DFT results

According to scalar-relativistic MP2, an isolated pair of neutral Tl and Pb atoms (lowest electronic state found, head-on collision, by centre-of-mass energy) (remark: not checked against measurements; lacks spin-orbit coupling, which matters here) has a minimum interatomic separation R<sub>min</sub> in a collision at 1 eV of 2.200 Å, a minimum interatomic separation R<sub>min</sub> in a collision at 3 eV of 2.069 Å, a minimum interatomic separation R<sub>min</sub> in a collision at 10 eV of 1.850 Å, a minimum interatomic separation R<sub>min</sub> in a collision at 30 eV of 1.612 Å and a minimum interatomic separation R<sub>min</sub> in a collision at 100 eV of 1.336 Å.
At the scalar-relativistic Hartree-Fock level, the isolated neutral Zr–Zr diatomic system (lowest electronic state found, head-on collision, vs. center-of-mass energy) (remark: not checked against measurements) shows a minimum interatomic separation R<sub>min</sub> in a collision at 3000 eV of 0.4665 Å.
According to scalar-relativistic r2SCAN, the isolated neutral Be–Be diatomic system (lowest electronic state found, head-on collision, vs. center-of-mass energy) (remark: not checked against measurements) has a minimum interatomic separation R<sub>min</sub> in a collision at 1 eV of 1.600 Å, a minimum interatomic separation R<sub>min</sub> in a collision at 3 eV of 1.401 Å, a minimum interatomic separation R<sub>min</sub> in a collision at 10 eV of 1.045 Å, a minimum interatomic separation R<sub>min</sub> in a collision at 30 eV of 0.687 Å, a minimum interatomic separation R<sub>min</sub> in a collision at 100 eV of 0.4287 Å and a minimum interatomic separation R<sub>min</sub> in a collision at 300 eV of 0.2622 Å.
According to scalar-relativistic r2SCAN, an isolated neutral Al–K atom pair (lowest electronic state found, head-on collision, vs. center-of-mass energy) (remark: not checked against measurements) has a minimum interatomic separation R<sub>min</sub> in a collision at 1 eV of 2.216 Å, a minimum interatomic separation R<sub>min</sub> in a collision at 3 eV of 1.926 Å, a minimum interatomic separation R<sub>min</sub> in a collision at 10 eV of 1.555 Å, a minimum interatomic separation R<sub>min</sub> in a collision at 30 eV of 1.252 Å, a minimum interatomic separation R<sub>min</sub> in a collision at 100 eV of 0.936 Å and a minimum interatomic separation R<sub>min</sub> in a collision at 300 eV of 0.642 Å.
At the scalar-relativistic Hartree-Fock level, an isolated pair of neutral Mg and K atoms (lowest electronic state found, head-on collision, by centre-of-mass energy) (remark: not checked against measurements) shows a minimum interatomic separation R<sub>min</sub> in a collision at 1 eV of 2.786 Å, a minimum interatomic separation R<sub>min</sub> in a collision at 3 eV of 2.222 Å, a minimum interatomic separation R<sub>min</sub> in a collision at 10 eV of 1.628 Å, a minimum interatomic separation R<sub>min</sub> in a collision at 30 eV of 1.267 Å, a minimum interatomic separation R<sub>min</sub> in a collision at 100 eV of 0.912 Å and a minimum interatomic separation R<sub>min</sub> in a collision at 300 eV of 0.628 Å.
At the scalar-relativistic Hartree-Fock level, an isolated neutral Na–Ge atom pair (lowest electronic state found, head-on collision, vs. center-of-mass energy) (remark: not checked against measurements) shows a minimum interatomic separation R<sub>min</sub> in a collision at 1 eV of 2.022 Å, a minimum interatomic separation R<sub>min</sub> in a collision at 3 eV of 1.817 Å, a minimum interatomic separation R<sub>min</sub> in a collision at 10 eV of 1.476 Å, a minimum interatomic separation R<sub>min</sub> in a collision at 30 eV of 1.156 Å, a minimum interatomic separation R<sub>min</sub> in a collision at 100 eV of 0.884 Å and a minimum interatomic separation R<sub>min</sub> in a collision at 300 eV of 0.667 Å.
According to scalar-relativistic r2SCAN, an isolated pair of neutral I and Tl atoms (lowest electronic state found, head-on collision, by centre-of-mass energy) (remark: not checked against measurements; lacks spin-orbit coupling, which matters here) has a minimum interatomic separation R<sub>min</sub> in a collision at 1 eV of 2.104 Å, a minimum interatomic separation R<sub>min</sub> in a collision at 3 eV of 2.019 Å, a minimum interatomic separation R<sub>min</sub> in a collision at 10 eV of 1.835 Å, a minimum interatomic separation R<sub>min</sub> in a collision at 30 eV of 1.595 Å and a minimum interatomic separation R<sub>min</sub> in a collision at 100 eV of 1.303 Å.
At the scalar-relativistic PBE0 level, an isolated neutral Zn–Ba atom pair (lowest electronic state found, head-on collision, vs. center-of-mass energy) (remark: not checked against measurements) shows a minimum interatomic separation R<sub>min</sub> in a collision at 1 eV of 2.586 Å, a minimum interatomic separation R<sub>min</sub> in a collision at 3 eV of 2.175 Å, a minimum interatomic separation R<sub>min</sub> in a collision at 10 eV of 1.770 Å, a minimum interatomic separation R<sub>min</sub> in a collision at 30 eV of 1.447 Å, a minimum interatomic separation R<sub>min</sub> in a collision at 100 eV of 1.131 Å and a minimum interatomic separation R<sub>min</sub> in a collision at 300 eV of 0.887 Å.